When the reaction O-H* + (O)2Al(OiPr)* → (O)3Al* + iPrOH (later ligand exchange; following O-H* + AlMe2(OiPr) → O-AlMe(OiPr)* + CH4 and then O-H* + O-AlMe(OiPr)* → (O)2Al(OiPr)* + CH4; the grafted Al is bonded to two O, one OH and one Si of the surface) on amorphous SiO2 with 4.1 OH per nm² (1.45 nm² cell) is calculated with ωB97M-V//r²SCAN+rVV10 (remark: not checked against measurements; one patch of a glass that a learned potential made), the reaction energy (to the separated products) is 2.44 eV, the reaction energy (to the separated products, at the best site found) is 2.40 eV, the reaction energy (to the adsorbed products, before desorption) is 0.17 eV and the desorption energy of the gaseous product is 2.27 eV.